Calculated properties

Formula; Space group; Functional; Result
LiNbO6W; P-421m; r²SCAN; bulk elastic modulus 117 GPa
Ca4CrN4; Pnma; r²SCAN; calculated lowest direct bandgap 1.43 eV